| crystal | symmetry | case | functional | remark | result |
|---|---|---|---|---|---|
| an extra Rh atom in amorphous silicon oxycarbide with 9% C and no H | - | charge 0, mean over cells | DFT (r2SCAN) | the glass is a bond-switching model | Bader charge of Rh (at the transition state of migration) 0.10 e; net spin moment (at the transition state of migration) 1 μB; distance from Rh to its nearest atom (at the transition state of migration) 2.15 Å; strain energy of the glass (at the transition state of migration) 1.11 eV |
| TaTiN2 | No. 141 | migration of the Rh interstitial, an ordered alloy | DFT (r2SCAN) | - | Bader charge of Rh (at the transition state) -0.22 e; magnetic moment of Rh (at the transition state) 0 μB; relaxation volume (at the transition state) 24.3 Å³; shortest Rh-N distance (at the transition state) 1.95 Å; shortest Rh-Ti distance (at the transition state) 2.07 Å; shortest Rh-Ta distance (at the transition state) 2.35 Å |
| NbSi2 | No. 180 | Si-site Rh | DFT (r2SCAN) | - | Bader charge of Rh -0.89 e; magnetic moment of Rh 0 μB; relaxation volume 4.0 Å³; shortest Rh-Si distance 2.51 Å; shortest Rh-Nb distance 2.69 Å |
| TiN | No. 225 | Rh interstitial defect | DFT (r2SCAN) | - | Bader charge of Rh 0.04 e; magnetic moment of Rh 0 μB; relaxation volume 24.8 Å³; shortest Rh-N distance 2.00 Å; shortest Rh-Ti distance 2.08 Å |